Calculated properties

At the HSE06-D3(BJ)//r2SCAN+rVV10 with a ωB97M-V cluster correction level, the etch step (*O)3SiH + H2O(g) → (*O)3Si(OH) + H2(g) (H2O replacing H) on α-cristobalite SiO2(101) with 4.9 Si-H per nm² (1.63 nm² cell) (remark: r2SCAN+rVV10 missed its lab check on barriers) shows an energy barrier from the adsorbed reactants to the transition state of 1.69 eV, a relative TS energy (separated reactants = 0) of 1.50 eV, an activation energy of the reverse reaction starting from the adsorbed products of 2.58 eV and an overall Ea (max. rise from any state to a later one, incl. desorption) of 1.69 eV.
According to rev-vdW-DF2//r2SCAN+rVV10, the reaction Br(g) → Br(surface) on Br-covered Cu(110) at a coverage of 5.6 Br atoms/nm², starting from the clean surface (0.72 nm² cell) (remark: r2SCAN+rVV10 missed its lab check) has a mean differential reaction energy over the range from zero to this coverage of -3.30 eV.